Computed values

Task: estimate the r²SCAN result for the MnNi2(114) surface in I41/amd.
Answer: surface energy γ 2.24 J/m^2

Task: estimate the r²SCAN result for the Ti3GeO8(111) surface in C222.
Answer: surface energy γ 0.83 J/m^2